## MnFeCo6 (space group P4/mmm), -0.8% uniaxial strain along [110]
MEAM (force field) results
strain-induced change in total energy: 0.515 meV per atom
σ (uniaxial, tension positive): -1.852 GPa